DFT results

Compound, Symmetry, Method, Result
rhombohedral AlGdSiO, R-3m, HSE06, calculated min. direct gap 0.31 eV
tetragonal WAl2N4, I-42d, HSE06, calculated min. direct gap 3.43 eV
monoclinic BiGa3InNa3KSb15, Pm, HSE06, calculated min. direct gap 0.64 eV
Cu3In2GaSe6, C2, HSE06, calculated min. direct gap 0.95 eV; calculated band gap including spin-orbit coupling 0.87 eV